With DFT (r2SCAN), we obtain for the point defect B_Ga in gallium(III) antimonide (charge-neutral) an onsite force constant Φ_ii of the boron atom along any direction of 8.2 eV/Å².